Simulation summary

compound & system & functional & remark & highest zone-center phonon [cm-1] \\
\hline
Al1 In1 O3 & free-standing 2D crystal & PET-OMat-S (machine-learned potential) & without LO-TO splitting & 668 \\